Simulation summary

| Formula | Symmetry | Case | Method | Energy relative to the unstrained cell [meV/atom] | Uniaxial stress, positive in tension [GPa] |
|---|---|---|---|---|---|
| rock-salt PbTe | - | -2.4% [001] uniaxial strain | PBEsol | 8.610 | -3.561 |
| Zr3Si3N8 | R3 | +1.6% uniaxial strain along [0001], other dimensions held | SevenNet-l3i5 (machine-learned potential) | 3.163 | 5.266 |